Calculated properties

orthorhombic HfWB2 in Amm2; rSCAN; electronic DOS in a window of about ±0.2 eV centered on the Fermi energy: 0.156 states/eV per atom; average v_F: 5.178 10⁵ m/s
cubic ZrCuPdAl in F-43m, on the lattice of ZrIrPdAl; r2SCAN+D3(BJ)-ATM; electronic DOS in a window of about ±0.2 eV centered on the Fermi energy: 0.385 states/eV per atom; average v_F: 4.699 10⁵ m/s; Drude plasma energy ħω_p averaged over directions: 3.837 eV; direction-averaged ρλ: 17.17 10⁻¹⁶ Ω m²
ScPt6In in P4/mmm; LDA; electronic DOS in a window of about ±0.2 eV centered on the Fermi energy: 0.643 states/eV per atom
tetragonal Zr2As in I4/mmm; r²SCAN; electronic DOS in a window of about ±0.2 eV centered on the Fermi energy: 0.569 states/eV per atom
L12 TaRh3, +1.2% uniaxial strain along [001]; r²SCAN; electronic DOS in a window of about ±0.2 eV centered on the Fermi energy: 0.492 states/eV per atom; average v_F: 5.553 10⁵ m/s; strain-induced change in total energy: 2.122 meV/atom; applied uniaxial stress (σ > 0 for tension): 3.936 GPa
orthorhombic TaW3Mo4 in Pmmm, +1.5% biaxial strain in the (100) plane, other dimensions held; PBEsol; electronic DOS in a window of about ±0.2 eV centered on the Fermi energy: 0.545 states/eV per atom; strain-induced change in total energy: 14.93 meV/atom; mean in-plane stress (negative in compression): 9.614 GPa
LaMnAs in P4/nmm; rVV10+SOC; electronic DOS in a window of about ±0.2 eV centered on the Fermi energy: 0.635 states/eV per atom; largest on-site spin moment: 1.703 μ_B; maximum absolute local orbital moment: 0.023 μ_B
CaZrPd2 in P4/mmm; LDA (remark: doubtful); electronic DOS in a window of about ±0.2 eV centered on the Fermi energy: 0.650 states/eV per atom; average v_F: 4.276 10⁵ m/s
cubic MgZrRu4 in F-43m, +1% biaxial strain in the (001) plane; PBEsol; electronic DOS in a window of about ±0.2 eV centered on the Fermi energy: 1.146 states/eV per atom; strain-induced change in total energy: 1.376 meV/atom; mean in-plane stress (negative in compression): 1.451 GPa
YAuC2 in Amm2; SCAN+rVV10; electronic DOS in a window of about ±0.2 eV centered on the Fermi energy: 0.219 states/eV per atom; average v_F: 5.092 10⁵ m/s
monoclinic ordered ReS1.5Te0.5 in Pm; rev-vdW-DF2; electronic DOS in a window of about ±0.2 eV centered on the Fermi energy: 0.299 states/eV per atom
rhombohedral Zr2AlN in R-3m, on the lattice of Zr2InN; PBEsol+SOC; electronic DOS in a window of about ±0.2 eV centered on the Fermi energy: 0.413 states/eV per atom